1. monoclinic Mg6Pd5Sn in No. 12, neutral missing palladium atom (site 3 of 3), 24-atom supercell: DFT-r2SCAN DOS near E_F (about ±0.4 eV) 0.330 states/eV per atom
2. tetragonal BaCaPb in No. 129, (1 0 0) surface plane, 10.5 Å thick film: DFT-PBEsol ionisation energy 2.6 eV
3. Sc3Ru2Co, thin (110)-oriented layer, thickness ≈ 9 Å, indexed as {110} in the underlying cubic cell, Rh substituted for the outermost Co: DFT-PBEsol nearest-neighbor distance averaged over all atoms 2.658 Å, vertical height h between the lowest and highest atoms 6.680 Å, substituent–host nearest-neighbor distance in the film 2.632 Å
4. tetragonal SrPt4Ga2 in No. 136, (0 0 1) surface plane, 4.0 Å thick film: r²SCAN+SOC DOS near E_F (about ±0.2 eV) 0.546 states/eV per atom
5. monoclinic Y3PSb2 in No. 12: BEEF-vdW calculated bandgap energy 0.0 eV
6. hexagonal BaMg6Ag3Au in No. 187: r²SCAN+D4 DOS near E_F (about ±0.4 eV) 0.505 states/eV per atom
7. CsBi2F7, thin (100)-oriented layer, approximately 7 Å thick, indexed in the ordered unit cell, with H on the outermost F sites: DFT-r2SCAN ionisation energy 6.8 eV
8. Cs6AlSb3 in P21/m, (010) surface, 12.9 Å film: r²SCAN+rVV10 (remark: doubtful: it includes the strain energy of another functional's geometry) surface energy σ 0.3 J/m²